Calculated properties

crystal	system	theory	remark	⁷¹Ga quadrupolar coupling constant C_Q [MHz]	quadrupolar asymmetry parameter ηQ
low-density amorphous InGaZnO4 (4.75 g/cm³)	Ga atom (bonded to 4 O at 1.81 to 1.88 Å), quenched sample no. 5, free of defects	r2SCAN meta-GGA	such values missed their lab check; a learned potential made the glass	16.9	0.82